DFT results

ordered Ge$_{0.6875}$Si$_{0.3125}$ (P3m1, no. 156) was studied in r2SCAN, where its V/N equals 21.9 A^3/atom.

ZnRh$_2$Sr (R$\bar{3}$m, no. 166) was studied in r2SCAN, where its unit-cell parameter a equals 4.404 Å, its c equals 15.84 Å, its volumetric mass density equals 6.719 g/cm3 and its average nearest-neighbor distance equals 2.626 Å.

Within r2SCAN, CdSr$_3$S$_4$ (Pm$\bar{3}$m, no. 221) is found to have a volumetric mass density of 4.033 g/cm3, an average nearest-neighbor distance of 2.959 Å, a unit-cell parameter a of 5.918 Å and an average nearest-neighbor distance at the 6-coordinate Cd site of 2.959 Å.

Within r2SCAN, Cd$_3$SeTe$_2$ (P3m1, no. 156) (remark: without LO-TO splitting) is found to have a highest-frequency Γ mode without LO–TO splitting of 179 cm⁻¹.

Within PBEsol, Fe3PbGe2 (P-6m2) is found to have an enthalpy of formation of 0.08 eV/atom.

Tl$_3$OCl (C2/m, no. 12) was studied in LDA (remark: doubtful: it includes the strain energy of another functional's geometry), where its enthalpy of formation equals -0.77 eV/atom.

AgZnZr (I4mm, no. 107) was studied in PBEsol, where its ρ$_{0λ}$ within the basal plane equals 6.666 10⁻¹⁶ Ω m² and its ρλ figure of merit for c-axis transport equals 11.22 10⁻¹⁶ Ω m².

In experiments on unstrained Sc2O3 (Ia-3), the band gap is 6.0 eV (approximate). Within LDA, B-type scandium oxide (C2/m, no. 12) (+1.5% uniaxial deformation along [001]) is found to have a computed E$_g$^dir of 3.662 eV.

Cu$_2$SiSe$_3$ (Cc, no. 9) was studied in HSE06, where its V/N equals 21.0 A^3/atom.

Within HSE06, AlCuPt$_2$ (P4/mmm, no. 123) is found to have an enthalpy of formation of -0.85 eV/atom.

Within PBEsol, In$_2$ZnLaCd (I$\bar{4}$m2, no. 119) is found to have a D(E) averaged from about 0.2 eV below to about 0.2 eV above E$_F$ of 0.280 states/eV per atom, an isotropically averaged Drude plasma energy of 4.164 eV, a ħω_p,ab of 4.332 eV, an intraband plasma frequency ω$_p$ (E ∥ c) of 3.805 eV, a ρ$_{0λ}$ averaged over transport directions of 22.02 10⁻¹⁶ Ω m² and a ρ$_{0λ}$ within the basal plane of 21.74 10⁻¹⁶ Ω m².

ordered Al$_{0.4}$In$_{0.2}$Ga$_{0.4}$As (Cm, no. 8) ((010)-plane biaxial strain: +2.4%) was studied in PBEsol, where its lowest q = 0 optical phonon frequency ν$_{opt}$ (minus sign if imaginary) equals 52.81 cm⁻¹.